Calculated properties

formula  case  method  remark  result
amorphous gallium zinc oxide with an atomic Ga:Zn ratio of 1:5  O atom (of a hydroxyl; neighbours Zn at 2.01 Å (which has 4 O), Zn at 2.03 Å (3 O), Zn at 2.06 Å (4 O); H at 0.980 Å; 0.98 Å from the defect) at interstitial H (charge -1; as a hydroxyl; nearest metals Zn at 2.4 Å, Zn at 2.5 Å, Zn at 2.5 Å, Zn at 2.6 Å and Ga at 2.8 Å)  HSE06 on r²SCAN geometries  such values missed their lab check; a learned potential made the glass; metals trap two of the electrons, and in HSE06 such forms are almost never as stable as charge +1; includes a lasting rearrangement of the glass  quadrupole coupling C_Q of ¹⁷O -5.15 MHz; field-gradient asymmetry η 0.11
amorphous indium gallium zinc oxide with an atomic ratio of In:Ga:Zn = 3:2:1  O atom (bonded to 1 In and 2 Ga at 1.86 to 2.15 Å), defect-free quenched configuration #8  DFT-r2SCAN  such values missed their lab check; a learned potential made the glass  quadrupole coupling C_Q of ¹⁷O 6.00 MHz; field-gradient asymmetry η 0.72
amorphous indium zinc oxide with an atomic In:Zn ratio of 1:1  O atom (neighbours Zn at 1.93 Å (which has 4 O), In at 2.16 Å (6 O), In at 2.21 Å (5 O), In at 2.23 Å (5 O); 2.73 Å from the defect) at an O vacancy holding one H (charge +1; as H on metal; the missing O was bonded to 2 In and 2 Zn; nearest metals Zn at 1.9 Å, In at 2.1 Å, Zn at 2.6 Å, In at 3.0 Å and In at 3.6 Å)  LAK on r²SCAN geometries  such values missed their lab check; a learned potential made the glass  quadrupole coupling C_Q of ¹⁷O -1.51 MHz; field-gradient asymmetry η 0.69
amorphous indium gallium zinc oxide with an atomic ratio of In:Ga:Zn = 5:1:6  O atom (bonded to 2 In and 1 Ga; 3.86 Å from the defect) at an O vacancy (charge 0; the missing O was bonded to 2 In and 2 Zn; nearest metals In at 1.7 Å, Zn at 1.7 Å, In at 2.4 Å, Zn at 2.7 Å and Zn at 3.1 Å)  LAK on r²SCAN geometries  such values missed their lab check; a learned potential made the glass  quadrupole coupling C_Q of ¹⁷O 3.79 MHz
amorphous indium gallium zinc oxide with an atomic ratio of In:Ga:Zn = 2:1:3  O atom (neighbours In at 2.16 Å (which has 6 O), In at 2.17 Å (6 O), In at 2.19 Å (5 O), In at 2.20 Å (5 O); 2.98 Å from the defect) at an O vacancy (charge +2; the missing O was bonded to 2 In and 2 Zn; nearest metals In at 2.3 Å, In at 2.6 Å, Zn at 2.7 Å, Zn at 3.0 Å and Zn at 3.1 Å)  HSE06 on r²SCAN geometries  such values missed their lab check; a learned potential made the glass; the sign means little, as η is near 1  quadrupole coupling C_Q of ¹⁷O 1.94 MHz; field-gradient asymmetry η 0.87
amorphous indium gallium oxide with an atomic In:Ga ratio of 1:5  O atom (bonded to 3 Ga; 2.39 Å from the defect) at interstitial H (charge +1; as a hydroxyl; nearest metals Ga at 2.4 Å, Ga at 2.5 Å, Ga at 2.6 Å, Ga at 2.8 Å and Ga at 3.1 Å)  DFT-r2SCAN  such values missed their lab check; a learned potential made the glass; includes a lasting rearrangement of the glass  quadrupole coupling C_Q of ¹⁷O 6.02 MHz; field-gradient asymmetry η 0.25
amorphous In-Ga-Zn oxide (In:Ga:Zn = 2:3:1)  O atom (bonded to 2 In and 1 Ga at 1.81 to 2.18 Å), defect-free, quenched sample 7  HSE06 on r²SCAN geometries  such values missed their lab check; a learned potential made the glass  quadrupole coupling C_Q of ¹⁷O 4.87 MHz
In2O3 in the amorphous phase  O atom (bonded to 4 In; 2.98 Å from the defect) at an O vacancy with one H 2.5 Å away (charge -1; as H on metal; the missing O was bonded to 3 In; the metals nearest to the vacant site are In at 1.7 Å, In at 2.0 Å, In at 2.5 Å, In at 3.3 Å and In at 4.0 Å)  LAK on r²SCAN geometries  such values missed their lab check; a learned potential made the glass; it may ionize in a larger cell; metals trap two of the electrons, and in HSE06 such forms are almost never as stable as charge +1  quadrupole coupling C_Q of ¹⁷O 1.70 MHz